Calculations on the band of the torsion of OH bonded to Mo (one mode per cell) at the reacting site before the step O-MoCl3(OH)* + H2O → O-MoCl2(OH)2* + HCl (earlier: MoCl5 binds at O-H and loses Cl as HCl, then H2O replaces the grafted group's Cl with OH, releasing HCl) on α-cristobalite SiO2(101) with 4.9 single silanols per nm² (1.6 nm² cell) with r2SCAN+rVV10 (remark: not checked against measurements; less sure, as it couples to atoms that were held) yield an infrared intensity (per cell, field normal to the surface) of 53 km/mol.